Calculated properties

- YPb3 (No. 221): r2SCAN (remark: doubtful) N(E) within ~0.2 eV of EF 0.503 states/eV per atom, average Fermi velocity 6.397 10⁵ m/s
- CaYSe2 (No. 166), +4.5% equibiaxial strain in (0001): r2SCAN N(E) within ~0.2 eV of EF 0.436 states/eV per atom, average Fermi velocity 5.533 10⁵ m/s, E_strained − E_unstrained 32.50 meV atom⁻¹, average in-plane normal stress (+ tensile, − compressive) 4.465 GPa